Computed values

Formula, Space group, Theory, Result, experiment
SnSe2, Fd-3m, r2SCAN+D3(BJ), calculated density 5.769 g/cm3; mean distance to the closest neighbouring atom 2.711 angstrom; cell length a 10.84 angstrom; shortest Sn–X distance (X any atom) 2.711 angstrom, "SnSe2 (trigonal, P-3m1): density 6.01 g/cm³"
Ca4PdPtAu2P4, Imm2, r2SCAN-L, average volume per atom 20.5 Å3/atom, -